indium-doped 4H-SiC (P6_3mc) with [In_C] = 3.8×10²⁰ cm⁻³ (0.781% of that sublattice), periodic array of neutral dopants, site beside 4 Si (hexagonal), at the undoped r2SCAN lattice, site symmetry 3m, no spin-orbit coupling by LAK on r2SCAN geometries (remark: not checked against measurements; another form is close in energy, and other methods may prefer it) => theoretical mean energy of the second-lowest minority-spin In p level in the gap (above the valence band edge) 1.79 eV, theoretical bottom of the second-lowest minority-spin In p level in the gap (above the valence band edge) 1.60 eV, theoretical top of the second-lowest minority-spin In p level in the gap (above the valence band edge) 2.00 eV, filling of the second-lowest minority-spin In p level in the gap 51 %, share on In of the second-lowest minority-spin In p level in the gap 32 %